Computed values

1. Sc4ZrN5 [Immm], (011) surface, ending in half a plane of Sc over N, Sc, N and Zr and, on the other side, ending in half a plane of Sc over N, Sc, N, Sc, N and Zr: DFT-r2SCAN average surface energy of the two slab faces 2.17 J m⁻², average isotropic surface stress (positive = tensile) 1.0 N/m
2. La4As3 [I-43d], (100) surface, ending in As over 2 La and, on the other side, ending in 2 La over 2 As: r²SCAN+rVV10 average surface energy of the two slab faces 1.13 J m⁻², average isotropic surface stress (positive = tensile) 0.3 N/m
3. AlGaFe(010) slab [Pmmm, #47], terminated by FeAl over Ga and, on the other side, terminated by Ga over FeAl: DFT-r2SCAN average surface energy of the two slab faces 1.56 J m⁻², average isotropic surface stress (positive = tensile) 0.9 N/m
4. Ir4NiMn3(001) slab [Pmmm, #47], terminated by MnIr over MnIr and NiIr and, on the other side, terminated by MnIr over NiIr: DFT-r2SCAN average surface energy of the two slab faces 2.85 J m⁻², average isotropic surface stress (positive = tensile) 1.9 N/m
5. natrochalcite-type Mo2Co2NaO10H3(110) slab, terminated by Na (out of NaCoH) over O and, on the other side, terminated by H over O, CoH (out of NaCoH) and O: r²SCAN+U average surface energy of the two slab faces 0.55 J m⁻², energy of occupied surface states above the valence band maximum 0.14 eV, energy of the lowest unoccupied surface state below the CBM 0.34 eV, average isotropic surface stress (positive = tensile) -0.4 N/m
6. Rh3NiV2(110) slab [Cmmm, #65], terminated by Ni over Rh and, on the other side, terminated by Rh over V, Rh and V: DFT-r2SCAN average surface energy of the two slab faces 2.78 J m⁻², average isotropic surface stress (positive = tensile) 2.6 N/m
7. Mg2NiIr5B2 [P4/mbm], (110) surface, ending in 2 Ni over MgIr2 and, on the other side, ending in MgIr2 over B: DFT-r2SCAN average surface energy of the two slab faces 2.20 J m⁻², average isotropic surface stress (positive = tensile) 2.7 N/m
8. NbVCr [Imma], (011) surface, ending in VCr2 over Nb and, on the other side, ending in Nb over V: DFT-r2SCAN average surface energy of the two slab faces 2.96 J m⁻², average isotropic surface stress (positive = tensile) 1.4 N/m
9. Co2TbSi2(001) slab [I4/mmm, #139], terminated by Tb over Si and, on the other side, terminated by Si over 2 Co: DFT-r2SCAN average surface energy of the two slab faces 1.83 J m⁻², average isotropic surface stress (positive = tensile) 0.5 N/m
10. BiNiDy(100) slab [F-43m, #216], terminated by Ni over DyBi and, on the other side, terminated by DyBi over Ni: DFT-r2SCAN average surface energy of the two slab faces 1.24 J m⁻², average isotropic surface stress (positive = tensile) 0.1 N/m
11. AgCd2AlO4 [I-42m], (110) surface, ending in O over 2 Cd and, on the other side, ending in AgAlO2 over O: DFT-r2SCAN average surface energy of the two slab faces 1.17 J m⁻², average isotropic surface stress (positive = tensile) -0.1 N/m
12. V3As2(110) slab [P4/m, #83], terminated by 2 As over 2 V and, on the other side, terminated by 2 V over 2 As: DFT-r2SCAN average surface energy of the two slab faces 1.41 J m⁻², average isotropic surface stress (positive = tensile) -0.6 N/m